Relaxed structures from a DFT study of the aqueous cleavage of the Si-H bond of SiH(SiH3)(OH)-H (a cluster model of silicon) by F⁻; 3 further explicit waters

They can include metastable forms and fragments. Learned potentials proposed many of the starting structures.

The reactants' complex (1 F, 12 H, 4 O and 2 Si atoms, charge -1, singlet), relaxed in B3LYP-D4 in a continuum of water:
19
pbc="F F F"
O -1.624 0.039 -0.91
Si -1.731 0.998 0.435
Si 0.389 1.645 1.232
H -2.508 2.201 0.04
F -0.293 -2.065 -0.623
O 1.969 -1.058 -1.416
O -0.144 -2.378 1.968
O 0.428 0.911 -2.716
H -1.114 -0.837 -0.807
H -2.474 0.31 1.528
H 1.232 0.456 1.535
H 1.109 2.481 0.236
H 0.243 2.438 2.484
H 1.132 -1.481 -1.075
H 2.412 -0.709 -0.629
H -0.191 -2.259 0.982
H 0.473 -1.694 2.266
H 1.077 0.288 -2.319
H -0.386 0.716 -2.211

The products' complex (1 F, 12 H, 4 O and 2 Si atoms, charge -1, singlet), relaxed in B3LYP-D4 in a continuum of water:
19
pbc="F F F"
O -0.947 0.507 0.46
Si -0.05 1.812 0.567
Si 2.082 1.409 1.493
H 1.419 -0.407 -2.191
F -0.728 2.922 1.591
O -1.65 -2.866 -1.032
O -2.332 -0.203 -1.657
O -0.131 -1.9 1.137
H 0.815 -1.945 0.934
H 0.046 2.581 -0.71
H 1.965 0.813 2.853
H 2.858 0.457 0.65
H 2.886 2.658 1.616
H -1.082 -2.644 -0.261
H -1.944 -1.982 -1.347
H -1.847 0.101 -2.438
H -1.796 0.127 -0.87
H 0.841 -0.484 -1.702
H -0.403 -0.958 0.906
